DFT results

[r²SCAN+DMFT at 600 K with a fixed double counting] Mn5Ge in Cmmm, double counting: fixed, kelvin: 600: magnetic ions' share of the states at the poorer edge of the gap by DMFT, taken as 0 if there is no gap or a wide band sets it = 0.00 %
[r2SCAN] CaGeF6 in R-3: energy of formation = -3.3 eV per atom